DFT results

r2SCAN+rVV10 run on adsorbed H2O on fluorinated bixbyite-phase In2O3(111) with an F density of 10.1 nm⁻², molecularly adsorbed at 0.56 per nm² (remark: one of several forms of this termination; a bond of the surface opens) finished: shortest bond from adsorbate O to surface In = 2.18 Å, shortest hydrogen bond (O-H···F, from the adsorbate's H to the acceptor) = 1.58 Å, largest change in O-H bond length on adsorption = 0.042 Å